| crystal | symmetry | theory | result |
|---|---|---|---|
| Ta2Al3 | Fdd2 | r2SCAN | absorption of a small sphere in water (400 to 700 nm) 12 μm²/μm³; absorption of a small sphere in water (700 to 1350 nm) 5.8 μm²/μm³ |
| Ag25Bi3O18 | P-3 | HSE06 | calculated least direct gap 1.17 eV; calculated band gap with spin-orbit coupling 1.09 eV; calculated least direct gap with spin-orbit coupling 1.16 eV |